Computed values

crystal  case  functional  remark  result
hydroxylated α-cristobalite SiO₂(101) (single silanols, 4.9 OH/nm²)  band of the O-H stretch of hydrogen-bonded OH bonded to Hf (one mode per cell) at the reacting site after the step O-Hf(C5H5)2Cl* + H2O → O-Hf(C5H5)2(OH)* + HCl (earlier: HfCp2Cl2 binds at O-H and loses Cl as HCl), 1.6 nm² cell  r²SCAN+rVV10  the product may have lower forms  avg. bond length (stretching bonds) 0.968 Å; Cartesian harmonic force constant k coupling the two atoms along their bond 47.1 eV/Å²; H···O hydrogen bond distance 2.16 Å
hydroxylated monoclinic HfO2(-111), with 2.3 terminal OH and 2.3 bridging OH per nm²  band of the Hf-O stretch of O bonded to Hf and Si (mixed with the antisymmetric Hf-O stretch of O bonded to three Hf and Si; one mode per cell) at the reacting site after the step O-H* + Si2Cl6 → O-Si(SiCl3)Cl2* + HCl (SiCl3 = trichlorosilyl), 1.3 nm² cell  rev-vdW-DF2  the product may have lower forms  avg. bond length (stretching bonds) 2.065 Å
hydroxylated α-Al₂O₃(0001) (15.3 bridging OH/nm²)  band of the Mo-O stretch of O bonded to Al and Mo (one mode per cell) at the reacting site after the step O-MoCl4* + H2O → O-MoCl3(OH)* + HCl (earlier: MoCl5 binds at O-H and loses Cl as HCl), 1.4 nm² cell  rev-vdW-DF2  the product may have lower forms  avg. bond length (stretching bonds) 1.743 Å
a-Si₃N₄ with 4.3 NH₂ sites/nm² and 4.3 NH sites/nm²  band of the symmetric N-H stretch of hydrogen-bonded NH2 bonded to Si (one mode per cell) at the reacting site after the step N-H* + SiMe3(NMe2) → N-SiMe3* + HNMe2, 1.2 nm² cell  rev-vdW-DF2  one small patch, and a learned potential made the glass; the product may have lower forms  avg. bond length (stretching bonds) 1.024 Å
Si₀.₂₅Ge₀.₇₅(001)-2×1 (clean)  band of the Si-H stretch of SiH bonded to two Ge and Si (one mode per cell) at the reacting site after the step SiH3CH3(g) → SiH2CH3* + H* (at the two atoms of one dimer (bare Si and bare Si)), 2.5 nm² cell  r²SCAN+rVV10  the product may have lower forms  avg. bond length (stretching bonds) 1.494 Å; Cartesian harmonic force constant k coupling the two atoms along their bond 16.1 eV/Å²
NH₂/H-terminated GaN(101̄0) (one NH₂ on each surface Ga, one H on each surface N)  band of the N-H stretch of weakly hydrogen-bonded NH bonded to three Ga (one mode per cell) at the reacting site after the step N-H* + HfCl4 → N-HfCl3* + HCl, 1.0 nm² cell  GGA-PBEsol  the product may have lower forms  avg. bond length (stretching bonds) 1.038 Å
Ir(111) (clean)  band of the antisymmetric Ru-O stretch of O bonded to Ir and Ru (one mode per cell) at the reacting site after the step RuO4 → RuO3* + O*, 1.0 nm² cell  GGA-PBEsol  the product may have lower forms  avg. bond length (stretching bonds) 1.809 Å
(110)-oriented silicon with hydrogen surface termination outside the reaction site  band of the Si-H stretch of SiH bonded to Ge and two Si (one mode per cell) beside the reacting site before the step SiH2Cl2(g) → SiH2Cl* + Cl* (at two bonded surface atoms (bare Si and bare Ge)), 1.3 nm² cell  r²SCAN+rVV10  -  avg. bond length (stretching bonds) 1.497 Å; Cartesian harmonic force constant k coupling the two atoms along their bond 15.6 eV/Å²